Q: What does ωB97M-V/SMD//B3LYP-D4 with no outer waters give for [Bi(NH2OH)(H2O)7]³⁺(aq) (dodecahedral, singlet, ligand bound by 1 O on N, protonated at amine N; ligand, in any protonation state: hydroxylamine)?
A: The ε_HOMO is -10.597 eV, the lowest virtual orbital energy ε_L (possibly a diffuse state) is 0.370 eV, the implicit-solvent free energy of solvation is -1788.4 kJ mol⁻¹ and the μ about the COM is 4.94 D.

Task: estimate the ωB97M-V/SMD//B3LYP-D4 with no outer waters result for [Cd(C6H5N3)(H2O)5]²⁺ in aqueous solution (octahedral, singlet, ligand bound by 1 ring N, protonated at ring N; ligand, in any protonation state: benzotriazole).
Answer: ε_HOMO -9.333 eV, lowest virtual orbital energy ε_L (possibly a diffuse state) 0.187 eV, implicit-solvent free energy of solvation -792.9 kJ mol⁻¹ and μ about the COM 10.42 D

Task: estimate the ωB97M-V/SMD//B3LYP-D4 with no outer waters result for [Ge(HPO4)(OH)3]- in aqueous media (tetrahedral, singlet, ligand bound by 1 phosphoryl O, protonated at phosphoryl O; ligand, in any protonation state: phosphate).
Answer: ε_HOMO -10.313 eV, lowest virtual orbital energy ε_L (possibly a diffuse state) 0.553 eV, implicit-solvent free energy of solvation -316.2 kJ mol⁻¹ and μ about the COM 13.81 D

Task: estimate the ωB97M-V/SMD//B3LYP-D4 with no outer waters result for aqueous [Ce(C2O4)(H2O)6]⁺ (dodecahedral, doublet, ligand bound by 2 carboxyl O; ligand, in any protonation state: oxalate).
Answer: ε_HOMO -8.878 eV, lowest virtual orbital energy ε_L (possibly a diffuse state) 0.304 eV, implicit-solvent free energy of solvation -680.7 kJ mol⁻¹ and μ about the COM 34.64 D

Task: estimate the ωB97M-V/SMD//B3LYP-D4 with no outer waters result for the aqueous [GeF(OH)5]²⁻ ion (octahedral, singlet).
Answer: ε_HOMO -9.921 eV, lowest virtual orbital energy ε_L (possibly a diffuse state) 0.846 eV, implicit-solvent free energy of solvation -949.1 kJ mol⁻¹ and μ about the COM 5.95 D

Task: estimate the ωB97M-V/SMD//B3LYP-D4 with no outer waters result for [Si(C3H2O4)(OH)3]- in aqueous media (trigonal bipyramidal, singlet, ligand bound by 2 carboxyl O; ligand, in any protonation state: malonate).
Answer: ε_HOMO -10.212 eV, lowest virtual orbital energy ε_L (possibly a diffuse state) 0.779 eV, implicit-solvent free energy of solvation -255.8 kJ mol⁻¹ and μ about the COM 4.20 D

Q: What does ωB97M-V/SMD//B3LYP-D4 with no outer waters give for [SiF(OH)3] (solvent: water) (tetrahedral, singlet)?
A: The ε_HOMO is -12.320 eV, the lowest virtual orbital energy ε_L (possibly a diffuse state) is 0.574 eV, the implicit-solvent free energy of solvation is -50.3 kJ mol⁻¹ and the dipole moment μ is 0.83 D.

Task: estimate the ωB97M-V/SMD//B3LYP-D4 with no outer waters result for [RuO3(OH)(H2O)]- in aqueous media (trigonal bipyramidal, triplet).
Answer: ε_HOMO -9.018 eV, lowest virtual orbital energy ε_L (possibly a diffuse state) -0.591 eV, implicit-solvent free energy of solvation -328.4 kJ mol⁻¹ and μ about the COM 7.52 D

Q: What does ωB97M-V/SMD//B3LYP-D4 with no outer waters give for [WO(OH)(H2O)4]²⁺ in aqueous solution (distorted octahedral, doublet)?
A: The ε_HOMO is -9.305 eV, the lowest virtual orbital energy ε_L (possibly a diffuse state) is -0.506 eV, the implicit-solvent free energy of solvation is -1062.0 kJ mol⁻¹ and the μ about the COM is 14.55 D.

Q: What does ωB97M-V/SMD//B3LYP-D4 with no outer waters give for aqueous [Ga(C7H5O2)(H2O)5]²⁺ (octahedral, singlet, ligand bound by 1 carboxyl O; ligand, in any protonation state: benzoate)?
A: The ε_HOMO is -9.618 eV, the lowest virtual orbital energy ε_L (possibly a diffuse state) is 0.208 eV, the implicit-solvent free energy of solvation is -991.6 kJ mol⁻¹ and the μ about the COM is 27.75 D.

Task: estimate the ωB97M-V/SMD//B3LYP-D4 with no outer waters result for aqueous [Ge(C2H5O2)(OH)3] (tetrahedral, singlet, ligand bound by 1 alcohol O, protonated at alcohol O; ligand, in any protonation state: ethylene glycol).
Answer: ε_HOMO -10.622 eV, lowest virtual orbital energy ε_L (possibly a diffuse state) 0.632 eV, implicit-solvent free energy of solvation -93.1 kJ mol⁻¹ and dipole moment μ 8.39 D

Task: estimate the ωB97M-V/SMD//B3LYP-D4 with no outer waters result for aqueous [Pb(NO3)(H2O)4]⁺ (roughly square pyramidal, singlet, ligand bound by 1 O; ligand, in any protonation state: nitrate).
Answer: ε_HOMO -10.443 eV, lowest virtual orbital energy ε_L (possibly a diffuse state) 0.472 eV, implicit-solvent free energy of solvation -396.6 kJ mol⁻¹ and μ about the COM 12.21 D